Simulation summary

| formula | symmetry | system | method | remark | result |
|---|---|---|---|---|---|
| Bi<sub>4</sub>Sb<sub>2</sub>S<sub>2</sub>Te<sub>7</sub> | P1 | Ge at the Bi position (site 3 of 4), site fraction 1/8 | r2SCAN+D3(BJ) | doubtful: it includes the strain energy of another functional's geometry | substitution energy 0.87 eV |
| intermetallic SrMg<sub>2</sub>Pt(001) surface | Cmcm | thickness t = 16.2 Å | DFT (PBEsol) | - | work function 3.23 eV |
| intermetallic Ti<sub>6</sub>PtAu | Pm-3 | neutral Au-site vacancy, 32-atom supercell | hybrid DFT (HSE06) | - | density of states within about 0.4 eV of the Fermi level 0.694 states/eV per atom |
| nickel gallium tin oxide NiGaSn<sub>2</sub>O<sub>6</sub> | R3 | - | DFT (LDA) | doubtful: it includes the strain energy of another functional's geometry | energy of formation -1.63 eV per atom |